orthorhombic HfRbF5 (Cmce, No. 64), Hf-site Nb by r2SCAN with HSE06 band edges => zero phonon line (hole capture at charge 0) 5.26 eV, relaxation energy (hole capture at charge 0) 1.41 eV, mean phonon energy (hole capture at charge 0) 62 meV, lower bound on the Huang Rhys factor (hole capture at charge 0) 22.7, classical barrier to nonradiative capture (hole capture at charge 0) 2.63 eV, emission peak if radiative (hole capture at charge 0) 3.85 eV